With DFT (r2SCAN), we obtain for Fe2TiIn in P4/mmm an Im ε_inter at ħω = 3 eV of 13 and an Im ε_inter at ħω = 5 eV of 5.6. Calculations on Pd5Pt5In2 in C2/m with DFT (r2SCAN) yield an Im ε_inter at ħω = 0.5 eV of 110, an Im ε_inter at ħω = 0.75 eV of 65, an Im ε_inter at ħω = 1 eV of 47, an Im ε_inter at ħω = 1.25 eV of 34, an Im ε_inter at ħω = 1.5 eV of 28 and an Im ε_inter at ħω = 2 eV of 19. With DFT (r2SCAN), we obtain for ScZrZn4 in F-43m an Im ε_inter at ħω = 0.5 eV of 66, an Im ε_inter at ħω = 0.75 eV of 58, an Im ε_inter at ħω = 1 eV of 43, an Im ε_inter at ħω = 1.25 eV of 35, an Im ε_inter at ħω = 1.5 eV of 30 and an Im ε_inter at ħω = 2 eV of 14. With DFT (r2SCAN), we obtain for TiTaNb4 in C2/m an Im ε_inter at ħω = 0.5 eV of 108, an Im ε_inter at ħω = 0.75 eV of 55, an Im ε_inter at ħω = 1 eV of 27, an Im ε_inter at ħω = 1.25 eV of 20, an Im ε_inter at ħω = 1.5 eV of 16 and an Im ε_inter at ħω = 2 eV of 14. Calculations on tetragonal MnFeAs in P4/nmm with DFT (r2SCAN) yield an Im ε_inter at ħω = 0.5 eV of 17, an Im ε_inter at ħω = 0.75 eV of 26, an Im ε_inter at ħω = 1 eV of 26, an Im ε_inter at ħω = 1.25 eV of 26, an Im ε_inter at ħω = 1.5 eV of 27 and an Im ε_inter at ħω = 2 eV of 22. With DFT (r2SCAN), we obtain for MgTiPdPt in F-43m an Im ε_inter at ħω = 3 eV of 10 and an Im ε_inter at ħω = 5 eV of 7.9. With DFT (r2SCAN), we obtain for V4ZnAl in P4/mmm an Im ε_inter at ħω = 3 eV of 20 and an Im ε_inter at ħω = 5 eV of 7.1. Calculations on Mg2Ag3Al in Cmmm with DFT (r2SCAN) yield an Im ε_inter at ħω = 0.5 eV of 49, an Im ε_inter at ħω = 0.75 eV of 19, an Im ε_inter at ħω = 1 eV of 11, an Im ε_inter at ħω = 1.25 eV of 11, an Im ε_inter at ħω = 1.5 eV of 14 and an Im ε_inter at ħω = 2 eV of 26. Calculations on Nb4MoRh5 in Pmmm with DFT (r2SCAN) yield an Im ε_inter at ħω = 0.5 eV of 70, an Im ε_inter at ħω = 0.75 eV of 29, an Im ε_inter at ħω = 1 eV of 22, an Im ε_inter at ħω = 1.25 eV of 26, an Im ε_inter at ħω = 1.5 eV of 30 and an Im ε_inter at ħω = 2 eV of 38. Calculations on CuAgZn6 in P-6m2 with DFT (r2SCAN) yield an Im ε_inter at ħω = 0.5 eV of 22, an Im ε_inter at ħω = 0.75 eV of 5.3, an Im ε_inter at ħω = 1 eV of 3.5, an Im ε_inter at ħω = 1.25 eV of 5.2, an Im ε_inter at ħω = 1.5 eV of 5.3 and an Im ε_inter at ħω = 2 eV of 23. With DFT (r2SCAN), we obtain for Sc3Ag2Sn4 in C2/m an Im ε_inter at ħω = 0.5 eV of 48, an Im ε_inter at ħω = 0.75 eV of 39, an Im ε_inter at ħω = 1 eV of 31, an Im ε_inter at ħω = 1.25 eV of 23, an Im ε_inter at ħω = 1.5 eV of 27 and an Im ε_inter at ħω = 2 eV of 24. With DFT (r2SCAN), we obtain for La2Au4GaAl3 in P-4m2 an Im ε_inter at ħω = 3 eV of 7.3 and an Im ε_inter at ħω = 5 eV of 8.1. Calculations on B2 TaRu in Pm-3m with DFT (r2SCAN) yield an Im ε_inter at ħω = 3 eV of 30 and an Im ε_inter at ħω = 5 eV of 14. With DFT (r2SCAN), we obtain for Sr4Pd3Ga in Pmm2 an Im ε_inter at ħω = 0.5 eV of 51, an Im ε_inter at ħω = 0.75 eV of 36, an Im ε_inter at ħω = 1 eV of 23, an Im ε_inter at ħω = 1.25 eV of 13, an Im ε_inter at ħω = 1.5 eV of 15 and an Im ε_inter at ħω = 2 eV of 12. With DFT (r2SCAN), we obtain for CoPd5P in P4/mmm an Im ε_inter at ħω = 0.5 eV of 30, an Im ε_inter at ħω = 0.75 eV of 39, an Im ε_inter at ħω = 1 eV of 36, an Im ε_inter at ħω = 1.25 eV of 35, an Im ε_inter at ħω = 1.5 eV of 29 and an Im ε_inter at ħω = 2 eV of 24. With r2SCAN+rVV10, we obtain for La5SbS4 in I4/mmm an Im ε_inter at ħω = 3 eV of 3.6 and an Im ε_inter at ħω = 5 eV of 5.4. Calculations on Y2Cu4AgGa3 in P-4m2 with DFT (r2SCAN) yield an Im ε_inter at ħω = 0.5 eV of 110, an Im ε_inter at ħω = 0.75 eV of 52, an Im ε_inter at ħω = 1 eV of 31, an Im ε_inter at ħω = 1.25 eV of 18, an Im ε_inter at ħω = 1.5 eV of 16 and an Im ε_inter at ħω = 2 eV of 6.3. With DFT (r2SCAN), we obtain for CaZr2H7 in I4mm an Im ε_inter at ħω = 0.5 eV of 11, an Im ε_inter at ħω = 0.75 eV of 24, an Im ε_inter at ħω = 1 eV of 25, an Im ε_inter at ħω = 1.25 eV of 18, an Im ε_inter at ħω = 1.5 eV of 13 and an Im ε_inter at ħω = 2 eV of 9.1. With DFT (r2SCAN), we obtain for Sc5Rh4Cu in P4/mmm an Im ε_inter at ħω = 0.5 eV of 78, an Im ε_inter at ħω = 0.75 eV of 54, an Im ε_inter at ħω = 1 eV of 36, an Im ε_inter at ħω = 1.25 eV of 26, an Im ε_inter at ħω = 1.5 eV of 17 and an Im ε_inter at ħω = 2 eV of 8.0. With DFT (r2SCAN), we obtain for W2Ir9Pt in P4/mmm an Im ε_inter at ħω = 0.5 eV of 110, an Im ε_inter at ħω = 0.75 eV of 67, an Im ε_inter at ħω = 1 eV of 66, an Im ε_inter at ħω = 1.25 eV of 61, an Im ε_inter at ħω = 1.5 eV of 55 and an Im ε_inter at ħω = 2 eV of 47. With DFT (r2SCAN), we obtain for ZrIrSn in P-62c an Im ε_inter at ħω = 0.5 eV of 24, an Im ε_inter at ħω = 0.75 eV of 16, an Im ε_inter at ħω = 1 eV of 22, an Im ε_inter at ħω = 1.25 eV of 24, an Im ε_inter at ħω = 1.5 eV of 19 and an Im ε_inter at ħω = 2 eV of 25. With DFT (r2SCAN), we obtain for Sc6MnGa2 in P-62m an Im ε_inter at ħω = 0.5 eV of 33, an Im ε_inter at ħω = 0.75 eV of 32, an Im ε_inter at ħω = 1 eV of 36, an Im ε_inter at ħω = 1.25 eV of 25, an Im ε_inter at ħω = 1.5 eV of 19 and an Im ε_inter at ħω = 2 eV of 12. Calculations on Y8NSe4S3 in R-3m with DFT (r2SCAN) yield an Im ε_inter at ħω = 0.5 eV of 62, an Im ε_inter at ħω = 0.75 eV of 32, an Im ε_inter at ħω = 1 eV of 22, an Im ε_inter at ħω = 1.25 eV of 21, an Im ε_inter at ħω = 1.5 eV of 15 and an Im ε_inter at ħω = 2 eV of 6.9. With DFT (r2SCAN), we obtain for Ta2NbMo2 in C2/m an Im ε_inter at ħω = 0.5 eV of 88, an Im ε_inter at ħω = 0.75 eV of 59, an Im ε_inter at ħω = 1 eV of 49, an Im ε_inter at ħω = 1.25 eV of 39, an Im ε_inter at ħω = 1.5 eV of 27 and an Im ε_inter at ħω = 2 eV of 22. Calculations on Ti2Nb3Al3 in Pmmm with DFT (r2SCAN) yield an Im ε_inter at ħω = 3 eV of 19 and an Im ε_inter at ħω = 5 eV of 8.5. Calculations on TiW2AlC2 in P63/mmc with DFT (r2SCAN) yield an Im ε_inter at ħω = 3 eV of 16 and an Im ε_inter at ħω = 5 eV of 14. With DFT (r2SCAN), we obtain for Rh3InGa2 in P4/mmm an Im ε_inter at ħω = 3 eV of 12 and an Im ε_inter at ħω = 5 eV of 5.6. Calculations on Sr2MgAu3Ga4 in P-4m2 with DFT (r2SCAN) yield an Im ε_inter at ħω = 3 eV of 7.3 and an Im ε_inter at ħω = 5 eV of 5.5. With DFT (r2SCAN), we obtain for TiCrCo in Imma an Im ε_inter at ħω = 3 eV of 23 and an Im ε_inter at ħω = 5 eV of 9.8. Calculations on SrPtAuSb2 in P21/m with DFT (r2SCAN) yield an Im ε_inter at ħω = 3 eV of 11 and an Im ε_inter at ħω = 5 eV of 7.1. Calculations on Ni4GeSi in Pnma with DFT (r2SCAN) yield an Im ε_inter at ħω = 0.5 eV of 31, an Im ε_inter at ħω = 0.75 eV of 37, an Im ε_inter at ħω = 1 eV of 33, an Im ε_inter at ħω = 1.25 eV of 33, an Im ε_inter at ħω = 1.5 eV of 33 and an Im ε_inter at ħω = 2 eV of 22. Calculations on Ti2TaGe2 in P4/mbm with DFT (r2SCAN) yield an Im ε_inter at ħω = 0.5 eV of 53, an Im ε_inter at ħω = 0.75 eV of 31, an Im ε_inter at ħω = 1 eV of 35, an Im ε_inter at ħω = 1.25 eV of 31, an Im ε_inter at ħω = 1.5 eV of 26 and an Im ε_inter at ħω = 2 eV of 18.